According to r2SCAN, an O atom (bonded to 1 In and 3 Zn; 2.98 Å from the defect) at an O vacancy (charge +2; the missing O was bonded to 1 Ga and 2 Zn; nearest metals Zn at 2.0 Å, Zn at 2.0 Å, Ga at 2.6 Å, Ga at 2.9 Å and In at 3.7 Å) in InGaZnO4 in the amorphous state (remark: not checked against measurements; a learned potential made the glass; includes a lasting rearrangement of the glass; without the cell's charged background, about 0.2 eV higher per unit of positive charge; with the core hole its sign may differ) has an initial-state O 1s binding-energy shift (relative to its element's mean in the defect-free film) of 0.34 eV and an initial-state O 1s binding-energy shift (relative to the same atom without the defect) of 0.24 eV.